Computed values

According to DFT (r2SCAN), Zr5InBi3 (space group P63/mcm) has a shear modulus of 56 GPa and a Young's modulus of 142 GPa. At the DFT (r2SCAN) level, LaSiO3 (space group P21/c) shows a shear modulus of 21 GPa and a Young's modulus of 53 GPa. According to DFT (r2SCAN), KY2CuS4 (space group Cmcm) has a shear modulus of 35 GPa and a Young's modulus of 87 GPa. According to DFT (r2SCAN), Be₂GeSiN₄ (space group I4̄2m) has a shear modulus of 174 GPa and a Young's modulus of 417 GPa. At the DFT (r2SCAN) level, MgSiB₂ (space group P4₂/mmc) shows a shear modulus of 81 GPa and a Young's modulus of 201 GPa. At the r2SCAN+rVV10 level, Cu₄TiS₄ (space group I4̄2m) shows a shear modulus of 40 GPa and a Young's modulus of 104 GPa. According to DFT (r2SCAN), Sc₅RuS₄ (space group I4/m) has a shear modulus of 48 GPa and a Young's modulus of 121 GPa. According to r2SCAN+rVV10, ZnSnSbAs (space group Cc) has a shear modulus of 31 GPa and a Young's modulus of 78 GPa. According to r2SCAN+rVV10, Sm₄(HO₂)(SeO₄)₄(OH)₃ (space group P1) has a shear modulus of 27 GPa and a Young's modulus of 68 GPa. At the DFT (r2SCAN) level, TiPt₅Cu₄ (space group Cmmm) shows a shear modulus of 86 GPa and a Young's modulus of 228 GPa. At the DFT (r2SCAN) level, CdSnTe₂ (space group R3̄m) shows a shear modulus of 20 GPa and a Young's modulus of 52 GPa. At the r2SCAN+rVV10 level, B₂SeS (space group R3m) shows a shear modulus of 44 GPa and a Young's modulus of 104 GPa. According to r2SCAN+rVV10, Cu₂SiTe₂Se (space group Cmc2₁) has a shear modulus of 29 GPa and a Young's modulus of 75 GPa. According to r2SCAN+rVV10, Rh₂SbTe (space group P6̄m2) has a shear modulus of 52 GPa and a Young's modulus of 140 GPa. At the DFT (r2SCAN) level, TcIr₃ (space group Pm3̄m) shows a shear modulus of 239 GPa and a Young's modulus of 589 GPa. At the DFT (r2SCAN) level, TiNb2Co2NiSi3 (space group P21/c) shows a shear modulus of 131 GPa and a Young's modulus of 327 GPa. At the DFT (r2SCAN) level, La₃InO₆ (space group P2₁/c) shows a shear modulus of 45 GPa and a Young's modulus of 121 GPa. According to r2SCAN+rVV10, TlO(OH) (space group P2₁/c) has a shear modulus of 36 GPa and a Young's modulus of 98 GPa. At the DFT (r2SCAN) level, Ti₇Pt₈AlSi₈ (space group F4̄3m) shows a shear modulus of 61 GPa and a Young's modulus of 165 GPa. According to r2SCAN+rVV10, MgHfSe₃ (space group R3̄) has a shear modulus of 32 GPa and a Young's modulus of 83 GPa. At the r2SCAN+rVV10 level, Zn₂(OH)₃Cl (space group Pnma) shows a shear modulus of 24 GPa and a Young's modulus of 64 GPa. At the DFT (r2SCAN) level, Ag5AlSn2 (space group Pmm2) shows a shear modulus of 17 GPa and a Young's modulus of 48 GPa. At the DFT (r2SCAN) level, CsCo₂Al₉ (space group P6/mmm) shows a shear modulus of 51 GPa and a Young's modulus of 126 GPa. According to r2SCAN+U, LuBi₃O₆ (space group P1̄) has a shear modulus of 21 GPa and a Young's modulus of 53 GPa. At the DFT (LDA) level, Zr5ZnGe3 (space group P63/mcm) shows a shear modulus of 80 GPa and a Young's modulus of 202 GPa. According to DFT (r2SCAN), IrInP₆ (space group Pn3̄) has a shear modulus of 77 GPa and a Young's modulus of 191 GPa. At the r2SCAN+rVV10 level, Sc₅GeTa₁₈S₃₆ (space group P312) shows a shear modulus of 67 GPa and a Young's modulus of 163 GPa. According to DFT (r2SCAN), Fe2Co3Al (space group P4/nmm) has a shear modulus of 123 GPa and a Young's modulus of 307 GPa. According to r2SCAN+rVV10, ZnSiSe₂ (space group Pnma) has a shear modulus of 20 GPa and a Young's modulus of 51 GPa. According to r2SCAN+U+rVV10, MoSi2O7 (space group P2/c) has a shear modulus of 37 GPa and a Young's modulus of 86 GPa. At the DFT (r2SCAN) level, CsGdRu₄Si₄ (space group P4/mmm) shows a shear modulus of 38 GPa and a Young's modulus of 96 GPa. According to r2SCAN+rVV10, Al₃SbTe₂ (space group P3m1) has a shear modulus of 18 GPa and a Young's modulus of 45 GPa.